Calculated properties

Compound & Symmetry & Functional & Calculated direct band gap [eV] \\
\hline
nickel dioxide & Pnnm & HSE & 0.58 \\